DFT results

Formula & Symmetry & Case & Method & Remark & Result & observed \\
\hline
(1 0 1) CsMn$_2$P$_2$ surface & I4/mmm & 3.6 Å film & DFT-PBEsol & - & max. atomic spin moment m$_s$ 2.935 μ_B & - \\
BaCuP & P63/mmc & neutral Cu vacancy, 24-atom cell & RPBE & - & N(E) within ~0.4 eV of E$_F$ 0.277 states/eV per atom & - \\
ordered In$_{0.2}$Ga$_{0.4}$Al$_{0.4}$As & R3m & Sn-for-As substitution (next to 4 Al), 1 in 20 & DFT-PBEsol & - & a-axis length 4.076 Å; c 50.30 Å; avg. dopant–NN distance (4 neighbors) 2.613 Å; change in cell volume per atom 1.389 % & - \\
phenacite-type germanium nitride & - & C-for-N substitution (site 1 of 2), 6.25% C & DFT-PBE & - & calculated maximum gap around the Fermi energy 0.928 eV; calculated E$_{gap}$ (HOMO-LUMO) 0.803 eV & - \\
TiTaNbAl$_9$ & Cm & - & r2SCAN+rVV10 & - & N(E) within ~0.4 eV of E$_F$ 0.247 states/eV per atom & - \\
GeBiSbS$_4$ & R3m & - & vdW-DF-C09 & - & calculated maximum gap around the Fermi energy 0.240 eV; calculated E$_{gap}$ (HOMO-LUMO) 0.240 eV & - \\
Sn2S3Te & P3m1 & - & LAK & doubtful & N(E) within ~0.4 eV of E$_F$ 0.179 states/eV per atom & - \\
SnSi5C4Ge2 & R3 & As substituting for Ge (next to 3 Si and 1 Sn), 1 in 4 & DFT-r2SCAN & - & a-axis length 5.960 Å; c 16.79 Å; avg. dopant–NN distance (4 neighbors) 2.349 Å; change in cell volume per atom 0.001 % & - \\
HfZr$_3$CN$_3$ & Amm2 & - & DFT-PBE & - & formation energy per atom -1.58 eV/atom & - \\
ordered Mo$_{0.5}$W$_{0.5}$S$_{1.5}$Se$_{0.5}$ & P3m1 & Bi-for-Se substitution (next to 3 Mo), 1 in 6 & PBE+D3(BJ) & doubtful & M$_{tot}$ per cell 0.473 μ_B; max. atomic spin moment m$_s$ 0.072 μ_B & - \\
Bi2SSe2 & R-3m & - & HSE06@PBE & - & calculated band gap E$_g$ 0.50 eV & - \\
α-alumina & R$\bar{3}$c & neutral Al vacancy defect, 40-atom cell & DFT-PBE & - & average outward relaxation of the first-neighbor shell around the defect 0.163 Å; maximum displacement of a host atom from its unrelaxed position 0.231 Å & - \\
magnesium germanium nitride & R$\bar{3}$m & Ag-for-Mg substitution, 1 in 7 & revTPSS & - & M$_{tot}$ per cell 1 μ_B; max. atomic spin moment m$_s$ 0.251 μ_B & - \\
ordered In$_{0.5}$Ga$_{0.5}$BN$_2$ & Pm & - & DFT (LDA) & - & effective mass of electrons 0.38 m₀ & - \\
(0 1 0) HfTaNbC$_3$ surface & Imm2 & 4.5 Å film & rev-vdW-DF2 & - & N(E) within ~0.2 eV of E$_F$ 0.402 states/eV per atom & - \\
ordered GaP$_{0.5}$As$_{0.5}$ & R3m & neutral As interstitial, 32-atom cell & DFT-PBEsol & - & maximum displacement of a host atom from its unrelaxed position 1.620 Å & - \\
Ga$_2$AlAs$_3$ & P1 & Si-for-Al substitution (site 1 of 2), 1 in 4 & DFT-PBEsol & - & a-axis length 4.043 Å; b 6.966 Å; c 10.64 Å; avg. dopant–NN distance (4 neighbors) 2.418 Å; change in cell volume per atom 0.366 % & - \\
(0 1 0) Sn$_2$SiGe$_3$ surface & Cm & 6.3 Å film, hydrogen-capped & PBE+D3(BJ) & - & E$_{vac}$ − E$_{CBM}$ 3.42 eV & - \\
MgAs$_2$O$_6$ & P4$_2$/mnm & - & DFT-r2SCAN & - & calculated minimum direct band gap 1.258 eV & - \\
(1 0 0) ordered Hf$_{0.5}$Zr$_{0.5}$O$_2$ surface & Pmmn & 5.4 Å film & rev-vdW-DF2 & doubtful: it includes the strain energy of another functional's geometry & specific surface energy 2.09 J/m² & - \\
Lu2S3 & R-3c & - & DFT-r2SCAN & - & a-axis length 6.726 Å; c 18.21 Å; mass density 6.229 g/cm^3; mean nearest-neighbour distance 2.651 Å; shortest interatomic distance d$_{min}$ 2.651 Å & a = 6.722, c = 18.16 Å (ε, Al2O3 structure), density = 6.26 g/cm³ (corundum) \\
ordered MoS$_{0.5}$Se$_{0.5}$Te & P3m1 & - & rev-vdW-DF2 & - & a-axis length 3.382 Å; c 13.29 Å & - \\
ordered PtSSe$_{0.5}$Te$_{0.5}$ & P3m1 & neutral Pt interstitial, 24-atom cell & rev-vdW-DF2 & - & maximum displacement of a host atom from its unrelaxed position 0.283 Å & - \\
niobium pentoxide & Pbam & - & DFT-PBEsol & - & a-axis length 5.652 Å; b 12.02 Å; c 3.543 Å & - \\